Calculated properties

- Nb2W3MoC6 in Pmm2, neutral Mo vacancy, 48-atom cell, from the pure elements: PET-OMat-S (machine-learned potential) energy of formation 6.16 eV
- Ba3Ga2Si2 in C2/m, Al substituting for Si, 1 in 10: r2SCAN density of states N(E) averaged over approximately EF ± 0.4 eV 0.438 states/eV per atom